DFT results

| Crystal | Space group | System | Theory | Result | experiment |
|---|---|---|---|---|---|
| Cd4Hg2Cs2Te7 | P4_2nm | - | DFT-HSE06 | cell volume per atom 38.1 Å3/atom | - |
| SnGeTe2 | Pm | - | r2SCAN+rVV10 | E_f -0.14 eV per atom | - |
| Ga4BaTe7 | Pmn2_1 | - | r2SCAN+rVV10 | calculated Kane energy EP of the lowest direct interband transition 0.05 eV | - |
| GaMgTeI2 | R3m | gap: HSE06, wavelength: 193, period: 100, width: 30, height: 150 | Meep, on r2SCAN+rVV10 with the gap of HSE06 | polarization extinction ratio (PER) of the wire grid at 193 nm 31.1 dB; wire grid polarizer transmission (193 nm) 26 % | - |
| Ta3CeS6 | P6_322 | - | DFT-r2SCAN | cell volume per atom 21.1 Å3/atom | - |
| ZnMgO2 | P6_3/mmc | - | DFT-r2SCAN | cell volume per atom 12.1 Å3/atom | - |
| pyrochlore yttrium dititanate | - | - | HSEsol | E_f -3.61 eV per atom | formation enthalpy = -3874 kJ/mol, or -3.65 eV/atom (298 K) |
| In8PbO8 | Fm-3m | - | DFT-r2SCAN | E_f -1.25 eV per atom | - |
| Sn2Mg3 | R-3c | - | DFT-r2SCAN | E_f -0.15 eV per atom | - |
| zinc molybdenum oxide | C2/m | - | DFT-r2SCAN | crystallographic density Dx 4.94 g/cm^3; energy relative to competing phases 14 meV/atom; cohesive energy of the solid 5.05 eV per atom | ZnMoO4 (P-1): density = 4.34 g/cm³ |
| Th2Ge2NbN7 | P-42_1m | - | DFT-HSE06 | net magnetic moment μ 0.00 Bohr magnetons per atom | - |
| LiAlSiS4 | I222 | - | DFT-r2SCAN | net magnetic moment μ 0.00 Bohr magnetons per atom | - |